Computed values

Compound & Symmetry & Case & Functional & Remark & Result \\
\hline
Sr$_{2}$OTe & P4/nmm, tetragonal & - & r²SCAN+rVV10, harmonic & - & RMS displacement of Te along one axis at 298 K (r2SCAN+rVV10) 0.1066 Å \\
Sr$_{2}$Zn$_{3}$ & Cmcm, orthorhombic & (010) surface & r2SCAN meta-GGA & - & surface energy σ 0.36 J m-2 \\
Cs2PtF6 & P-3m1 & - & BSE on r²SCAN & - & linear dichroism at the F 1s absorption edge 0.42 Mb; BSE core-exciton binding energy of the first F K-edge peak 4.5 eV \\
GdAl$_{22}$O$_{34}$ & P$\bar{1}$, triclinic & - & r2SCAN meta-GGA & - & shear modulus μ 74 GPa; Young's modulus E 193 GPa \\
Sr2Zn5Si3 & P4mm & - & r²SCAN, from the optical spectrum & - & free-carrier plasma energy 4.08 eV \\
Sc$_{2}$Sn$_{2}$O$_{7}$ & P2$_{1}$/c, monoclinic & - & HSE06 hybrid DFT & - & calculated E$_{g}$^dir 4.16 eV \\
SnVO$_{4}$ & I4$_{1}$md, tetragonal & temperature: 300 & r²SCAN+U & without scattering by spins & r2SCAN+U Boltzmann-transport lattice thermal conductivity κ$_{l}$ along the highest-κ direction at room temperature 4.95 W m⁻¹ K⁻¹; average lattice thermal conductivity of the isotopically pure crystal at room temperature (BTE, r2SCAN+U) 4.53 W m⁻¹ K⁻¹; κ$_{L}$ along a at room temperature (BTE, r2SCAN+U) 4.30 W m⁻¹ K⁻¹; lattice contribution to the thermal conductivity along b at room temperature (Peierls–Boltzmann equation, r2SCAN with a Hubbard U correction) 4.30 W m⁻¹ K⁻¹; κ$_{L}$ along c at room temperature (r2SCAN+U, phonon BTE) 4.95 W m⁻¹ K⁻¹ \\
MgZn$_{3}$O$_{4}$ & Cm, monoclinic & temperature: 300, grain: 20, mass of: Mg, mass: 65.4 & Boltzmann equation in r²SCAN+rVV10, with Mg's mass set to 65.4 & - & directionally averaged κ$_{L}$ at room temperature from the r2SCAN phonon BTE with one element's mass altered 38.64 W m⁻¹ K⁻¹; lattice thermal conductivity along the most conductive direction at room temperature (BTE, r2SCAN, atomic mass of one element changed) 40.59 W m⁻¹ K⁻¹; r2SCAN BTE phonon thermal conductivity κ$_{ph}$ in the direction of poorest heat conduction at room temperature, with one element assigned a different mass 36.00 W m⁻¹ K⁻¹; κ$_{lat}$ anisotropy ratio (max/min) at room temperature from the r2SCAN phonon BTE with mass substitution on a single element 1.13; orientationally averaged lattice thermal conductivity κ$_{l}$ at room temperature with monoisotopic elements and mass substitution on one species (Peierls–Boltzmann equation, r2SCAN) 43.01 W m⁻¹ K⁻¹; mean fractional linewidth ⟨Γ/ω⟩ at room temperature from the phonon BTE (r2SCAN, one element assigned a different mass) 0.70 % \\
Hf$_{3}$SnO$_{8}$ & P2, monoclinic & - & r2SCAN meta-GGA & - & magnetic moment 0.00 μB/atom \\
olivine-type Ca$_{2}$SiSe$_{4}$ & - & - & r2SCAN meta-GGA & - & mass per unit volume 3.55 g/cm³; E$_{hull}$ (compound itself excluded from the hull) -1 meV/atom; cohesive energy per atom 4.26 eV/atom \\
sodium aluminate & Pna2$_{1}$, orthorhombic & - & r2SCAN meta-GGA & - & bulk modulus K 88 GPa \\
La$_{3}$Al$_{2}$ & Immm, orthorhombic & (011) surface & r2SCAN meta-GGA & - & work function 2.90 eV \\
ZrTi$_{2}$N$_{4}$ & Cmcm, orthorhombic & (023) surface & r2SCAN meta-GGA & - & surface energy σ 1.68 J m-2 \\
Ti4CN3 & I4/mmm & - & r2SCAN meta-GGA & - & V/N 9.6 Å^3/atom \\
CuGa$_{5}$Te$_{8}$ & P$\bar{4}$2m, tetragonal & - & r²SCAN's bands fitted to HSE06's (with spin-orbit coupling) & - & HSE06+SOC band gap of the bands used 0.78 eV \\
InGa3Sb4 & P-43m & - & r2SCAN meta-GGA & - & λ (r2SCAN, 0.05 holes/atom) 0.211; ω$_{log}$ (r2SCAN, 0.05 holes/atom) 12.4 meV; T$_{c}$ (anisotropic, r2SCAN, 0.05 holes/atom) 0.0 K; superconducting T$_{c}$ at 0.05 holes/atom (r2SCAN) 0.0 K \\
La$_{2}$Ni$_{4}$GeP$_{3}$ & P4mm, tetragonal & - & r²SCAN, quasi-harmonic to first order & - & r²SCAN orientation-averaged coefficient of linear thermal expansion at room temperature 20.2 ppm/K; r2SCAN Grüneisen parameter γ at room temperature 2.045; α$_{V}$ B$_{T}$ (300 K, r²SCAN) 4.99 MPa/K \\
Sr$_{3}$Ga$_{3}$Al & Imm2, orthorhombic & - & r²SCAN+rVV10 & - & mass per unit volume 4.09 g/cm³; E$_{hull}$ (compound itself excluded from the hull) 22 meV/atom; cohesive energy per atom 3.14 eV/atom; density of states at the Fermi energy 0.59 per eV per atom \\
LaBi$_{3}$Te$_{6}$ & P2$_{1}$/m, monoclinic & - & derived from AMSET without the carriers' screening of phonons (r²SCAN's bands fitted to HSE06's, with spin-orbit coupling), and from the phonons' Boltzmann equation (r²SCAN+rVV10) & - & peak n-type ZT at 900 K with the lattice thermal conductivity scaled from 300 K 0.641 \\
BaCuSn2 & Cmcm & (150) surface & r²SCAN+rVV10 & - & surface energy σ 0.79 J m-2 \\
TlSe-type InGaSe$_{2}$ & I4/mcm, tetragonal & - & r²SCAN+rVV10 & - & a-axis plasma energy ħω_p 0.46 eV; b-axis plasma frequency 0.46 eV; ħω_p,c 0.41 eV; highest Drude plasma frequency along any direction 0.46 eV \\
Sc$_{2}$MnNi$_{3}$ & P6$_{3}$/mmc, hexagonal & - & phonons alone in PBEsol, with the spins held in order, at 300 K & - & phonon-limited electron mean free path at room temperature 6.6 nm; intrinsic (phonon-limited) resistivity ρ at room temperature 30.26 μΩ·cm \\
Mg$_{3}$SeS$_{2}$ & Cc, monoclinic & (010) surface & r²SCAN+rVV10 & - & surface energy σ 0.70 J m-2 \\
HfNi$_{2}$ZnAl$_{4}$ & I4/mmm, tetragonal & (114) surface, treated as non-magnetic & r2SCAN meta-GGA & - & surface energy σ 1.76 J m-2 \\
Au$_{4}$InSb$_{3}$ & P$\bar{6}$m2, hexagonal & (10$\bar{1}$3) surface & r²SCAN+rVV10 & - & surface energy σ 0.73 J m-2 \\
HoPtGe$_{2}$ & Immm, orthorhombic & - & r2SCAN meta-GGA & - & E$_{f}$ -0.93 eV/atom \\
SmCuSb2 & P4/nmm & - & Meep, on r²SCAN & - & polarization extinction ratio (PER) of the wire grid at 365 nm 33.5 dB; wire-grid polarizer transmittance at 365 nm 66 % \\
SrSn$_{2}$O$_{3}$ & Pcca, orthorhombic & - & r²SCAN+rVV10 & - & calculated bandgap 2.27 eV \\
MgHfAl$_{4}$ & F$\bar{4}$3m, cubic & - & r2SCAN meta-GGA & - & bulk modulus K 98 GPa \\
CuCd$_{3}$InS$_{5}$ & P1, triclinic & - & r2SCAN meta-GGA & - & lattice thermal conductivity κ$_{a}$ at room temperature from r2SCAN BTE calculations 6.67 W m⁻¹ K⁻¹; lattice thermal conductivity along the b axis at room temperature (BTE, r2SCAN) 5.84 W m⁻¹ K⁻¹; lattice thermal conductivity along the c axis at room temperature (BTE, r2SCAN) 5.84 W m⁻¹ K⁻¹; Λ at κ$_{cum}$/κ$_{L}$ = 0.5 (r2SCAN phonon BTE, 300 K) 183.3 nm; directionally averaged lattice thermal conductivity κ$_{l}$ at room temperature for a monoisotopic composition (Peierls–Boltzmann equation, r2SCAN) 6.22 W m⁻¹ K⁻¹; relative weight of four-phonon processes in the scattering of heat-conducting phonons at room temperature (r2SCAN Boltzmann transport) 21.6 % \\
Ra4OF6 & P42/nmc & (101) surface & r2SCAN meta-GGA & - & surface energy σ 0.40 J m-2 \\
Ag$_{3}$PSe$_{4}$ & Pmn2$_{1}$, orthorhombic & - & HSE06 hybrid DFT & - & V/N 25.3 Å^3/atom \\